Crystal, Symmetry, Theory, Result, measured
Mo2GeB2(201) slab, P4/mbm, r2SCAN meta-GGA, surface energy 1.40 J/m^2, -
lanthanum(III) tungstate (La2W3O12), Pbcn, HSE06 hybrid DFT, formation energy -2.70 eV atom⁻¹, La2W3O12 (C2/c): formation enthalpy -4540 kJ/mol
Cu2ZnSiS4, P21/m, r2SCAN+rVV10, formation energy -0.62 eV atom⁻¹, -
Na12Ag3InCl16, Im-3m, r2SCAN+rVV10, volume 22.2 Å^3/atom, -
K19BaO(CN2)8F3, C2, HSE06 hybrid DFT, calculated band gap including spin-orbit coupling 4.53 eV, -
FeAsO4, Pnma, r2SCAN+U+rVV10, bulk modulus B0 59 GPa, -
BiSc3(BO3)4, C2/c, HSE06 hybrid DFT, calculated energy band gap 5.39 eV, -
silver hydrogen fluoride (AgHF2), P-6m2, HSE06 hybrid DFT, calculated direct band gap 3.96 eV; calculated band gap including spin-orbit coupling 3.38 eV, -